Within LDA, a (10-10) film of Ti (with a thickness of about 13 Å) is found to have a lattice constant a of 2.771 Å, a lattice constant b of 4.452 Å, a mean distance to the nearest neighbour of 2.627 Å and a height between the outermost atoms of 11.25 Å.
P substituting for S in demicheleite-(Cl) (BiSCl) in Pnma (1 in 8) was studied in PBE+D3(BJ), where its substitution energy equals 2.44 eV.
A (10-10) film of ZnO (zinc oxide) (about 8 Å thick, with selenium in place of the outermost oxygen) was studied in AM05, where its work function equals 4.07 eV.
Within PBEsol, a (010)-oriented ordered Sn0.5Ge0.5O2 surface in No. 14 (film 9.9 angstroms in thickness) is found to have an ionization energy of 7.60 eV.
Within optB86b-vdW, a sheet of WMo2S6 in Cm (2 layers) is found to have a theoretical smallest direct gap of 1.552 eV.
The (0001) surface of Mn3Ge in P63/mmc (8.3 Å film) was studied in PBE, where its work function equals 4.54 eV.
A sheet of Sb3GaSe4Te2 was studied in HSE06 (remark: doubtful), where its electron affinity equals 4.61 eV.
As substituting for C (site 3 of 3) in SnSi4C5 in I-4m2 (1 in 25) was studied in r2SCAN, where its lattice constant a equals 3.195 Å, its lattice constant c equals 22.83 Å, its mean distance from the doped site to its 4 nearest neighbours equals 2.240 Å and its change in volume per atom equals 2.774 %.
Within revPBE+D3(BJ), CdMgSSe in No. 160 (remark: doubtful: it includes the strain energy of another functional's geometry) is found to have a formation energy of -0.95 eV per atom.
The (11-20) surface of 2H-CuInO2 in P63/mmc (6.6 Å film) was studied in SevenNet-l3i5+D3(BJ) (machine-learned potential), where its surface energy equals 1.00 J/m².
Within PBE, a neutral vacant Ge site in W3Ge2Si4 in No. 42 (cell size N_atoms = 27) is found to have a density of states within about 0.4 eV of the Fermi level of 0.344 states/eV per atom.
Within PBE, a neutral vacant Pb site in PbPd2As2 (lead palladium arsenide) in No. 129 (cell size N_atoms = 30) is found to have a density of states within about 0.4 eV of the Fermi level of 0.484 states/eV per atom.